* Al3GaO4 [C2]: HSE06 calculated band-gap energy 3.29 eV
* Sc4Fe2O [I4/mmm]: r2SCAN density of states within about 0.2 eV of the Fermi energy 0.857 states/eV per atom, spin polarization near the Fermi level -40.41 %, maximum atom-resolved spin moment 2.452 μB